Computed values

Calculations on ThSi(001) [#63] with r²SCAN yield a vacuum work function of 2.9 eV. With r²SCAN, we obtain for Sc2Se2S(001) [#12] a surface formation energy of 0.6 J m-2.